α-Al2O3 [R-3c], La atom occupying an Al lattice site complexed with a Si atom occupying an Al lattice site, charge 0, spin 1/2, about C1 symmetry, nucleus: O with 2 Al at 1.71 to 1.80 Å and 1 La at 2.09 Å, 2.35 Å from the atom with the most spin by r2SCAN on HSE06 geometries (remark: this charge is never the stable one) => quadrupole coupling eQVzz/h of ¹⁷O 2.95 MHz, net spin on the atom (in its Voronoi cell) 0.106 electrons
cubic Y2O3 [Ia-3], N atom occupying an O lattice site complexed with a vacancy on the Y sublattice, charge -3, spin 1/2, on the Y site with 6 O at a mean 2.28 Å, about C1 symmetry, nucleus: O with 4 Y at 2.23 to 2.43 Å, 2.87 Å from the atom with the most spin by r2SCAN on HSE06 geometries => quadrupole coupling eQVzz/h of ¹⁷O 0.72 MHz, net spin on the atom (in its Voronoi cell) 0.019 electrons
ordered Hf0.5Zr0.5O2 [Pc], Au atom occupying a Hf lattice site, polar orthorhombic phase, Hf and Zr in alternate (001) planes, charge -2, spin 1/2, about C1 symmetry, nucleus: O with 2 Zr at 2.13 to 2.19 Å, 1 Hf at 2.20 Å and 1 Au at 2.22 Å, 2.22 Å from the atom with the most spin by r2SCAN on HSE06 geometries => quadrupole coupling eQVzz/h of ¹⁷O -2.17 MHz, net spin on the atom (in its Voronoi cell) 0.094 electrons
MgO [Fm-3m], Sc on Mg's site next to Ti on Mg's site, charge +1, spin 1, about C2v symmetry, nucleus: O with 1 Sc at 2.10 Å and 5 Mg at 2.13 to 2.14 Å, 3.6 Å from the atom with the most spin, mean of 2 alike by r2SCAN on HSE06 geometries => quadrupole coupling eQVzz/h of ¹⁷O 0.49 MHz, net spin on the atom (in its Voronoi cell) 0.004 electrons
tetragonal SrTiO3 [I4/mcm], Ir on Ti's site, charge +1, spin 1, about C1 symmetry, nucleus: O with 1 Ir at 1.96 Å, 1 Ti at 2.00 Å and 2 Sr at 2.65 to 2.75 Å, 1.96 Å from the atom with the most spin, mean of 2 alike by r2SCAN on HSE06 geometries (remark: some of the distortion may be the host's own) => quadrupole coupling eQVzz/h of ¹⁷O -5.87 MHz, net spin on the atom (in its Voronoi cell) 0.070 electrons
baddeleyite-type HfO2, Sn atom occupying a Hf lattice site complexed with a W atom occupying a Hf lattice site, charge 0, spin 1, about C1 symmetry, nucleus: O with 1 W at 2.13 Å and 3 Hf at 2.14 to 2.26 Å, 2.13 Å from the atom with the most spin by r2SCAN on HSE06 geometries => quadrupole coupling eQVzz/h of ¹⁷O -2.02 MHz, net spin on the atom (in its Voronoi cell) 0.062 electrons
monoclinic ZrO2 [P21/c], Mn atom occupying a Zr lattice site, charge -2, spin 5/2, about C1 symmetry, nucleus: O with 3 Zr at 2.10 to 2.21 Å and 1 Mn at 2.33 Å, 2.33 Å from the atom with the most spin by r2SCAN on HSE06 geometries => quadrupole coupling eQVzz/h of ¹⁷O 0.46 MHz, net spin on the atom (in its Voronoi cell) 0.040 electrons
hexagonal La2O3 [P-3m1], Si atom occupying a La lattice site complexed with H at an interstitial site, charge +1, spin 1/2, about C1 symmetry, nucleus: O with 4 La at 2.32 to 2.43 Å, 4.6 Å from the atom with the most spin by r2SCAN on HSE06 geometries (remark: this charge is never the stable one; probably depends on the cell's size) => quadrupole coupling eQVzz/h of ¹⁷O 0.92 MHz, net spin on the atom (in its Voronoi cell) 0.075 electrons
alpha-quartz SiO2, Al atom occupying a Si lattice site complexed with Na at an interstitial site, charge -1, spin 1/2, about C1 symmetry, nucleus: O with 2 Si at 1.60 to 1.61 Å, 3.83 Å from the atom with the most spin by r2SCAN on HSE06 geometries (remark: this charge is never the stable one) => quadrupole coupling eQVzz/h of ¹⁷O -5.14 MHz, net spin on the atom (in its Voronoi cell) 0.028 electrons
β-Ga2O3 [C2/m], Mg on Ga's site next to Mg on Ga's site, charge 0, spin 1, on the Ga site with 4 O at a mean 1.84 Å and the Ga site with 6 O at a mean 2.00 Å, about C1 symmetry, nucleus: O with 1 Ga at 1.88 Å and 2 Mg at 1.97 to 2.08 Å, with the most spin by r2SCAN on HSE06 geometries => quadrupole coupling eQVzz/h of ¹⁷O -10.7 MHz, net spin on the atom (in its Voronoi cell) 0.704 electrons
zircon (ZrSiO4), Al atom occupying a Si lattice site complexed with an Y atom occupying a Zr lattice site, charge -1, spin 1/2, about Cs symmetry, nucleus: O with 1 Al at 1.80 Å, 1 Zr at 2.28 Å and 1 Y at 2.30 Å, with the most spin by r2SCAN on HSE06 geometries => quadrupole coupling eQVzz/h of ¹⁷O -13.0 MHz, net spin on the atom (in its Voronoi cell) 0.749 electrons
ZnO, Ir atom occupying a Zn lattice site, charge +2, spin 1/2, about Cs symmetry, nucleus: O with 1 Ir at 1.94 Å and 3 Zn at 2.01 to 2.10 Å, 1.94 Å from the atom with the most spin, mean of 2 alike by r2SCAN on HSE06 geometries (remark: sensitive to the k-mesh) => quadrupole coupling eQVzz/h of ¹⁷O -6.25 MHz, net spin on the atom (in its Voronoi cell) 0.114 electrons
rutile TiO2 [P42/mnm], Os on Ti's site, charge 0, spin 1, about D2h symmetry, nucleus: O with 2 Ti at 1.90 to 1.97 Å and 1 Os at 2.01 Å, 2.01 Å from the atom with the most spin, mean of 4 alike by r2SCAN on HSE06 geometries => quadrupole coupling eQVzz/h of ¹⁷O -3.73 MHz, net spin on the atom (in its Voronoi cell) 0.058 electrons
zircon-type HfSiO4, Si-on-Hf antisite defect complexed with H at an interstitial site, charge 0, spin 1/2, about C1 symmetry, nucleus: O with 1 Si at 1.61 Å and 1 Hf at 2.15 Å, 2.54 Å from the atom with the most spin by PBEsol on HSE06 geometries (remark: this charge is never the stable one; the sign means little, as η is near 1) => quadrupole coupling eQVzz/h of ¹⁷O -2.14 MHz